First-principles data

SOGGA run on HT-PtTiGe (space group Pnma) finished: formation energy = -0.88 eV per atom
optB88-vdW run on Hf2TiS5Se (space group Cm) (remark: doubtful: it includes the strain energy of another functional's geometry) finished: formation energy = -1.67 eV per atom
HSE06 run on AuCuLa10 (space group I4/mmm) finished: formation energy = -0.14 eV per atom
r2SCAN run on FeLu3Sb (space group Pm-3m) finished: formation energy = -0.09 eV per atom
r2SCAN run on SnSi3O8 (space group Pmmm) finished: formation energy = -2.48 eV per atom
r²SCAN+rVV10 run on Bi2As2STe5 (space group R3m) finished: formation energy = -0.13 eV per atom
PBEsol run on Ga5BN6 (space group P3m1) (remark: doubtful: two programs disagree under PBEsol) finished: formation energy = -0.51 eV per atom
PBEsol run on Ca3PBr3 (space group Pm-3m) finished: formation energy = -1.88 eV per atom
PET-OMat-S (machine-learned potential) run on Al3PtZr3Ge2 (space group P-62m) finished: formation energy = -0.77 eV per atom
PET-MAD-S 1.6 (machine-learned potential) run on Tl2SbBi (space group I-42d) finished: formation energy = 0.12 eV per atom
SOGGA run on NbHf3CN3 (space group Pm-3m) finished: formation energy = -1.59 eV per atom
r²SCAN-L run on CaPdAuGa2 (space group I-4m2) (remark: doubtful: it includes the strain energy of another functional's geometry) finished: formation energy = -0.60 eV per atom